[LAK with a full core hole on r2SCAN geometries] amorphous In-Ga-O with In:Ga = 2:1, O atom (neighbours Ga at 1.87 Å (which has 4 O), Ga at 1.92 Å (5 O), In at 2.10 Å (6 O); 2.48 Å from the defect) at an O vacancy (charge +2; the missing O was bonded to 1 In and 2 Ga; nearest metals Ga at 2.1 Å, In at 2.2 Å, Ga at 2.6 Å, Ga at 2.8 Å and In at 3.6 Å) (remark: such values missed their lab check; a learned potential made the glass; includes a lasting rearrangement of the glass): E_onset(with defect) − E_onset(without defect) for the same atom's O K-edge absorption = 0.06 eV, ΔE_centroid (O K-edge XAS, relative to the same atom without the defect) = 0.16 eV
[r2SCAN with a full core hole] amorphous indium gallium zinc oxide with an atomic ratio of In:Ga:Zn = 2:1:1, O atom (neighbours Zn at 1.89 Å (which has 3 O), Zn at 1.99 Å (4 O), In at 2.16 Å (4 O), In at 2.28 Å (6 O); 2.69 Å from the defect) at an O vacancy (charge 0; the missing O was bonded to 2 In and 2 Zn; nearest metals Zn at 1.6 Å, In at 1.9 Å, In at 2.2 Å, Zn at 2.4 Å and In at 3.5 Å) (remark: such values missed their lab check; a learned potential made the glass): E_onset(with defect) − E_onset(without defect) for the same atom's O K-edge absorption = -0.70 eV, ΔE_centroid (O K-edge XAS, relative to the same atom without the defect) = -0.11 eV
[r2SCAN with half a core hole] amorphous indium gallium zinc oxide with an atomic ratio of In:Ga:Zn = 3:2:1, O atom (neighbours Ga at 1.81 Å (which has 4 O), Zn at 1.98 Å (5 O), In at 2.09 Å (5 O); 2.96 Å from the defect) at an O vacancy (charge +2; the missing O was bonded to 3 In and 1 Ga; nearest metals Ga at 2.1 Å, In at 2.3 Å, In at 2.4 Å, In at 2.8 Å and Zn at 2.9 Å) (remark: such values missed their lab check; a learned potential made the glass; includes a lasting rearrangement of the glass): E_onset(with defect) − E_onset(without defect) for the same atom's O K-edge absorption = -0.37 eV, ΔE_centroid (O K-edge XAS, relative to the same atom without the defect) = 0.47 eV
[r2SCAN with a full core hole] amorphous In-Zn oxide (In:Zn = 1:3), O atom (neighbours Zn at 1.85 Å (which has 3 O), Zn at 1.89 Å (4 O), Zn at 1.89 Å (4 O); 3.74 Å from the defect) at an O vacancy (charge 0; the missing O was bonded to 1 In and 3 Zn; nearest metals Zn at 1.8 Å, Zn at 1.9 Å, In at 2.2 Å, Zn at 2.8 Å and Zn at 3.4 Å) (remark: such values missed their lab check; a learned potential made the glass): E_onset(with defect) − E_onset(without defect) for the same atom's O K-edge absorption = -0.16 eV, ΔE_centroid (O K-edge XAS, relative to the same atom without the defect) = 0.08 eV
[LAK with a full core hole on r2SCAN geometries] amorphous indium gallium zinc oxide with an atomic ratio of In:Ga:Zn = 2:1:3, O atom (neighbours Ga at 1.93 Å (which has 4 O), In at 2.08 Å (5 O), In at 2.23 Å (6 O); 1.95 Å from the defect) at an O vacancy (charge +2; the missing O was bonded to 3 In and 1 Zn; nearest metals In at 2.1 Å, In at 2.4 Å, In at 2.7 Å, Zn at 2.8 Å and Zn at 3.4 Å) (remark: such values missed their lab check; a learned potential made the glass; includes a lasting rearrangement of the glass): E_onset(with defect) − E_onset(without defect) for the same atom's O K-edge absorption = -0.89 eV, ΔE_centroid (O K-edge XAS, relative to the same atom without the defect) = -0.18 eV
[r2SCAN with half a core hole] low-density a-InGaZnO4 (ρ = 5.53 g/cm³), O atom (neighbours Ga at 1.90 Å (which has 4 O), Ga at 1.95 Å (4 O), Zn at 2.09 Å (4 O), In at 2.31 Å (4 O); 2.86 Å from the defect) at an O vacancy (charge +2; the missing O was bonded to 1 In and 2 Ga; nearest metals In at 2.1 Å, Ga at 2.6 Å, Ga at 2.6 Å, In at 3.3 Å and Zn at 3.4 Å) (remark: such values missed their lab check; a learned potential made the glass): E_onset(with defect) − E_onset(without defect) for the same atom's O K-edge absorption = -0.24 eV, ΔE_centroid (O K-edge XAS, relative to the same atom without the defect) = 0.01 eV
[r2SCAN with a full core hole] amorphous indium gallium zinc oxide with an atomic ratio of In:Ga:Zn = 1:3:2, O atom (neighbours Ga at 1.93 Å (which has 5 O), Ga at 1.99 Å (5 O), Ga at 2.03 Å (4 O), In at 2.28 Å (5 O); 2.35 Å from the defect) at an O vacancy (charge 0; the missing O was bonded to 1 In and 2 Ga; nearest metals Ga at 1.6 Å, Ga at 1.8 Å, In at 2.5 Å, Ga at 3.0 Å and Zn at 3.2 Å) (remark: such values missed their lab check; a learned potential made the glass): E_onset(with defect) − E_onset(without defect) for the same atom's O K-edge absorption = -0.56 eV, ΔE_centroid (O K-edge XAS, relative to the same atom without the defect) = -0.41 eV
[r2SCAN with half a core hole] amorphous Ga-Zn-O with Ga:Zn = 1:2, O atom (neighbours Ga at 1.83 Å (which has 4 O), Zn at 1.88 Å (4 O), Zn at 1.92 Å (4 O); 3.75 Å from the defect) at an O vacancy (charge +2; the missing O was bonded to 1 Ga and 2 Zn; nearest metals Zn at 2.4 Å, Ga at 2.4 Å, Zn at 3.0 Å, Zn at 3.2 Å and Zn at 3.5 Å) (remark: such values missed their lab check; a learned potential made the glass): E_onset(with defect) − E_onset(without defect) for the same atom's O K-edge absorption = -0.40 eV, ΔE_centroid (O K-edge XAS, relative to the same atom without the defect) = 0.23 eV
[r2SCAN with a full core hole] amorphous indium gallium zinc oxide with an atomic ratio of In:Ga:Zn = 2:3:1, O atom (neighbours Ga at 1.83 Å (which has 4 O), In at 2.12 Å (4 O), In at 2.13 Å (4 O); 2.69 Å from the defect) at an O vacancy (charge 0; the missing O was bonded to 3 In; nearest metals In at 1.4 Å, In at 2.1 Å, In at 2.2 Å, Ga at 3.1 Å and Zn at 3.3 Å) (remark: such values missed their lab check; a learned potential made the glass): E_onset(with defect) − E_onset(without defect) for the same atom's O K-edge absorption = -0.78 eV, ΔE_centroid (O K-edge XAS, relative to the same atom without the defect) = -0.20 eV
[r2SCAN with half a core hole] amorphous Ga-Zn-O with Ga:Zn = 1:1, O atom (neighbours Ga at 1.83 Å (which has 4 O), Zn at 1.94 Å (4 O), Zn at 2.02 Å (4 O); 3.4 Å from the defect) at an O vacancy (charge 0; the missing O was bonded to 1 Ga and 3 Zn; nearest metals Ga at 1.6 Å, Zn at 1.8 Å, Zn at 2.5 Å, Zn at 2.7 Å and Ga at 3.6 Å) (remark: such values missed their lab check; a learned potential made the glass): E_onset(with defect) − E_onset(without defect) for the same atom's O K-edge absorption = -0.38 eV, ΔE_centroid (O K-edge XAS, relative to the same atom without the defect) = 0.24 eV
[r2SCAN with a full core hole] amorphous In-Zn oxide (In:Zn = 1:2), O atom (of a hydroxyl; neighbours In at 2.15 Å (which has 6 O), In at 2.16 Å (5 O); H at 1.005 Å; 1.01 Å from the defect) at interstitial H (charge +1; as a hydroxyl; nearest metals Zn at 2.2 Å, In at 2.5 Å, In at 2.7 Å, Zn at 2.8 Å and Zn at 2.9 Å) (remark: such values missed their lab check; a learned potential made the glass): E_onset(with defect) − E_onset(without defect) for the same atom's O K-edge absorption = 1.70 eV, ΔE_centroid (O K-edge XAS, relative to the same atom without the defect) = 0.88 eV
[r2SCAN with a full core hole] amorphous In-Ga-O with In:Ga = 1:1, O atom (neighbours In at 2.04 Å (which has 5 O), In at 2.07 Å (5 O), In at 2.10 Å (5 O); 2.58 Å from the defect) at an O vacancy (charge +2; the missing O was bonded to 3 In and 1 Ga; nearest metals In at 2.4 Å, In at 2.5 Å, Ga at 2.7 Å, In at 2.7 Å and Ga at 3.2 Å) (remark: such values missed their lab check; a learned potential made the glass; the structure isn't a minimum in HSE06): E_onset(with defect) − E_onset(without defect) for the same atom's O K-edge absorption = -0.41 eV, ΔE_centroid (O K-edge XAS, relative to the same atom without the defect) = -0.15 eV